Computed values

With PBEsol, we obtain for ordered Sn1.5Si1.5N4 in Pm, no. 6 (-1.2% (010) biaxial strain) a CBM effective mass of 0.30 mₑ.